{"formula": "La2In3Sn3", "sg": "P4mm", "xc": "DFT (r2SCAN)", "magnetization M [Bohr magnetons per atom]": 0.00}
{"formula": "ZrMoO5", "sg": "C2/c", "xc": "r2SCANh", "magnetization M [Bohr magnetons per atom]": 0.00}
{"formula": "BaSr2MgSi2O8", "sg": "P-3m1", "xc": "r2SCAN+rVV10", "magnetization M [Bohr magnetons per atom]": 0.00}
{"formula": "Fe7Ni", "sg": "Im-3m", "xc": "DFT (r2SCAN)", "magnetization M [Bohr magnetons per atom]": 2.46}
{"formula": "CeIrAl4Si2", "sg": "P4/mmm", "xc": "DFT (r2SCAN)", "remark": "the magnetic order is undecided", "magnetization M [Bohr magnetons per atom]": 0.00}
{"formula": "NaCaP", "sg": "P-62m", "xc": "r2SCAN0", "magnetization M [Bohr magnetons per atom]": 0.00}
{"formula": "Zr8ON2", "sg": "C2/m", "xc": "DFT (r2SCAN)", "magnetization M [Bohr magnetons per atom]": 0.00}
{"formula": "La5Pt2Al3", "sg": "Cmcm", "xc": "DFT (r2SCAN)", "magnetization M [Bohr magnetons per atom]": 0.00}
{"formula": "Ir3S8", "sg": "R-3", "xc": "r2SCAN+rVV10", "magnetization M [Bohr magnetons per atom]": 0.00}
{"formula": "Na2SO4", "sg": "Fd-3m", "xc": "DFT (r2SCAN)", "magnetization M [Bohr magnetons per atom]": 0.00}
{"formula": "NaTbSe2", "sg": "R-3m", "xc": "DFT (r2SCAN)", "remark": "4f moments left out", "magnetization M [Bohr magnetons per atom]": 0.00}
{"formula": "Mg3ZnSe4", "sg": "P-43m", "xc": "r2SCANh", "magnetization M [Bohr magnetons per atom]": 0.00}
{"formula": "KAsTe2", "sg": "C2", "xc": "r2SCAN+rVV10", "magnetization M [Bohr magnetons per atom]": 0.00}
{"formula": "SnSiTe2", "sg": "Pm", "xc": "r2SCAN+rVV10", "magnetization M [Bohr magnetons per atom]": 0.00}
{"formula": "Y3Cu3Sb4", "sg": "I-43d", "xc": "DFT-PBEsol", "magnetization M [Bohr magnetons per atom]": 0.00}
{"formula": "Nd2Zr2O7", "sg": "Fd-3m", "xc": "DFT (r2SCAN)", "remark": "4f moments left out", "magnetization M [Bohr magnetons per atom]": 0.00}
{"formula": "Mg2Rh4GaGe", "sg": "P4/mmm", "xc": "DFT (r2SCAN)", "magnetization M [Bohr magnetons per atom]": 0.00}
{"formula": "BaCaCrF7", "sg": "P2_1/c", "xc": "r2SCAN+U", "remark": "the magnetic order is undecided", "magnetization M [Bohr magnetons per atom]": 0.30}
{"formula": "IrBi2", "sg": "P-1", "xc": "r2SCAN+D4", "magnetization M [Bohr magnetons per atom]": 0.00}
{"formula": "BaGe3", "sg": "P6_3/mmc", "xc": "DFT (r2SCAN)", "magnetization M [Bohr magnetons per atom]": 0.00}
{"formula": "TlAc3O6", "sg": "Cmc2_1", "xc": "r2SCAN+rVV10", "magnetization M [Bohr magnetons per atom]": 0.00}
{"formula": "CuAsO4", "sg": "C2/c", "xc": "r2SCAN+rVV10", "magnetization M [Bohr magnetons per atom]": 0.00}
{"formula": "GaAl4Sb5", "sg": "Imm2", "xc": "r2SCAN+rVV10", "magnetization M [Bohr magnetons per atom]": 0.00}
{"formula": "Hg3In2Se6", "sg": "R3", "xc": "r2SCAN+rVV10", "magnetization M [Bohr magnetons per atom]": 0.00}